First-principles data

vacancy–substitutional complex V_S–Si_Mo in a freestanding 2H-MoS2 sheet by rev-vdW-DF2 (remark: not checked against measurements) => pairing energy for neutral pair from neutral constituents (positive means attraction) 1.78 eV
free-standing monolayer 2H-WS2 with Se replacing S next to a vacancy of S in the opposite S plane by HSE06 (remark: not checked against measurements) => pairing energy for neutral pair from neutral constituents (positive means attraction) -0.06 eV
V_S–Ta_Hf defect complex in free-standing 1L 1T-HfS2 by rev-vdW-DF2 (remark: depends on the cell's size; a carrier spreads over the cell; not checked against measurements) => pairing energy for neutral pair from neutral constituents (positive means attraction) 0.15 eV